Simulation summary

low-density amorphous InGaZnO₄ (5.53 g/cm³), In atom (bonded to 4 O; to 5 O without the defect; 1.93 Å from the defect) at an O vacancy (charge 0; the missing O was bonded to 1 In, 1 Ga and 1 Zn; nearest metals Zn at 1.4 Å, Ga at 1.7 Å, In at 1.9 Å, Zn at 2.8 Å and Zn at 3.4 Å) by r2SCAN meta-GGA (remark: not checked against measurements; a learned potential made the glass; with the core hole its sign may differ) -> initial-state indium 1s core-electron binding energy minus its mean value in the film without defects 0.41 eV, In 1s binding energy shift in the initial-state approximation, relative to the same atom without the defect 0.50 eV